{"compound": "trigonal Co₆Al₅CdSi₃", "space_group": "P31m", "system": "pair in the middle configuration", "method": "HSE", "density of states N(E) averaged over approximately E_F ± 0.4 eV [states/eV per atom]": 0.462}